DFT results

## gaseous SbH(iPr)2, name: hydridodiisopropylantimony
ωB97X-D3(BJ) results
Sb partial atomic charge (Hirshfeld): 0.20 e
Hirshfeld partial charge on the terminal hydrogen bound to the central antimony: -0.07 e
Hirshfeld charge on each isopropyl ligand: -0.06 e